Q: What does PET-OMat-S (machine-learned potential) give for tetragonal Rb3MnO4 (space group I-42m) (external pressure of 0.5 GPa)?
A: The V/N is 21.4 A^3/atom.